{"formula": "gaseous Ta(O)Me2", "case": "name: dimethyloxotantalum", "xc": "ωB97M-V without VV10//ωB97X-D3(BJ)", "permanent dipole moment [D]": 3.47}
{"formula": "m-HfO2", "case": "interstitial fluorine neighboring fluorine substituting for oxygen (F_{i}–F_{O}), charge 0, on the O site with 3 Hf at 2.04 to 2.14 Å", "xc": "r2SCAN meta-GGA", "Bader charge of one Hf atom 1.9 Å from the defect center [e]": 2.69, "Bader charge of one Hf atom 2.1 Å from the defect center [e]": 2.68, "Bader charge of one O atom 2.5 Å from the defect center [e]": -1.35, "Bader charge of one Hf atom 2.6 Å from the defect center [e]": 2.65, "Bader charge of one O atom 2.7 Å from the defect center [e]": -1.28, "avg. Bader charge (2 O sites, 2.8 Å from defect center) [e]": -1.29}
{"formula": "amorphous MoO3 with 4.1 OH per nm² (a model of molybdenum's native oxide)", "case": "reaction OH* + Hacac → acac* + H2O (Hacac = acetylacetone (enol)), 1.46 nm² cell, gas at 10 Pa", "xc": "transition-state theory on r2SCAN+rVV10", "remark": "this method missed its lab check on sticking probabilities; a structure isn't fully relaxed; one patch of a glass that a learned potential made", "Arrhenius activation energy of the reaction from the adsorbed state at 250 °C [eV]": 0.48, "log10 of the pre-exponential factor for the reaction from the adsorbed state in s⁻¹ at 250 °C": 12.9, "log10 of the forward rate constant from the adsorbed state (s⁻¹) at 250 °C": 8.3}
{"formula": "perovskite CaTiO3 with 6 Sn for Ti in 8 formula units", "case": "one quasi-random cell, stress-free, space group P21, pseudocubic axes a ≤ b ≤ c", "xc": "DFT (PBEsol)", "remark": "the same calculation in r2SCAN+rVV10 missed its lab check", "soft-mode frequency (E ∥ a) [cm⁻¹]": 195, "soft-mode wavenumber along b [cm⁻¹]": 115, "soft-mode frequency along the c axis [cm⁻¹]": 201, "soft-mode dielectric strength normalised to the sum over all polar phonons (E ∥ a)": 0.12, "proportion of the ionic dielectric response along b arising from the soft phonon": 0.20, "c-axis soft-mode contribution normalized to the c-axis ionic dielectric constant": 0.16}
{"formula": "TaN", "sg": "P-6m2, #187", "case": "isolated [2-1-10] nanowire with a diameter of 0.43 nm, made, 4 atoms per repeat, as Ta2N2", "xc": "r2SCAN meta-GGA", "remark": "magnetic here, unlike the bulk, perhaps spuriously", "mean relative bond-length change Δd/d0 on relaxing the ideal bulk-truncated structure [%]": -7.9, "maximum internuclear distance across the wire [Å]": 2.6}
{"formula": "freestanding ZrO2 membrane with (110) faces and 6 cation layers, derived from the tetragonal P42/nmc polymorph", "case": "indexed on a 3.6 × 3.6 × 5.2 Å cell, with 2 NH3 taken up on each face per 26 Å² cell", "xc": "r2SCAN+rVV10", "remark": "the same calculation in HSE06 missed its lab check; it may have no barrier to the lower form; sensitive to the arrangement of H; only metastable; the k-mesh can miss a band edge", "IP (bulk VBM, average of both sides) [eV]": 5.47}
{"formula": "gaseous Ta(OH)2", "case": "name: dihydroxotantalum", "xc": "r2SCAN-D4//ωB97X-D3(BJ)", "remark": "not checked against measurements", "anion VDE [eV]": 0.40}
{"formula": "gaseous Ta(NtBu)(NH2)3⁻", "case": "doublet, anion of: triamido(tert-butylimido)tantalum", "xc": "ωB97X-D3(BJ)", "remark": "the ion is at best metastable", "lowest Hirshfeld spin population (Nα − Nβ) of one amido ligand": 0.02, "max Hirshfeld ρ_spin (one NH2 ligand)": 0.08}
{"formula": "adsorbed Si2H6 on bare Ta(110)", "case": "coverage 0.81 per nm², reacted: split into Si2H2 (on Ta) and 4 × H (on Ta), 4 Si-H bonds opened", "xc": "r2SCAN+rVV10", "shortest bond from adsorbate Si to surface Ta [Å]": 2.53, "shortest bond from adsorbate H to surface Ta [Å]": 1.98}
{"formula": "Al(001)/P4mm-PbTiO3(001)/Al(001) junction in short circuit", "case": "17 cation planes thick, ending in PbO, fcc Al strained to fit the film, abrupt single-domain model", "xc": "r2SCAN+rVV10", "remark": "the same calculation in HSE06 missed its lab check; sensitive to the k-mesh; a band edge is near the Fermi level in r2SCAN+rVV10, so carriers may spill into the film", "n-type SBH (polarization away from the interface) [eV]": 0.53, "Schottky barrier for electrons ΦBn (P toward the contact) [eV]": 0.14, "φBp at the interface where P points from the electrode into the film [eV]": 1.50, "hole SBH at the interface on the head side of the polarization vector [eV]": 1.90}
{"formula": "cyclo[C(C(CH)(CH3))CHCHC(CH3)CHCH] adsorbed on Ru(0001)", "xc": "optB88-vdW//rev-vdW-DF2", "remark": "the same calculation in rev-vdW-DF2 missed its lab check", "ΔE_form (ref. CH4(g) and H2(g)) [eV]": 6.62}
{"formula": "F-43m InP containing 7.3×10²⁰ cm⁻³ of Se_P defects (3.7% of P sites)", "case": "periodic array of neutral dopants, at the undoped r2SCAN+rVV10 lattice", "xc": "r2SCAN meta-GGA", "remark": "not checked against measurements", "difference in Fermi level depth in the conduction band (with SOC minus without, undoped host, rigid bands, equal electron count) [eV]": -0.002}